Computed values

ZnTe [P6422], -0.8% uniaxial strain along [1-100]
functional: PBEsol on HSE06 bands+SOC
one-third of the trace of the electron mobility tensor at 300 K: 1650 cm²/Vs
electron mobility parallel to the applied stress at 300 K: 1479 cm²/Vs
μ$_{n}$ (⊥ stress, avg., 300 K): 1735 cm²/Vs
directionally averaged hole mobility at 300 K: 152.5 cm²/Vs
hole mobility along the stress direction at 300 K: 52.16 cm²/Vs
average hole mobility perpendicular to the stress at 300 K: 202.7 cm²/Vs
experiment: unstrained ZnTe (zinc blende, F-43m): hole mobility = 100 cm²/(V s) (approximate); unstrained ZnTe (zincblende, F-43m): electron mobility = 340 cm²/(V s) (300 K, intrinsic)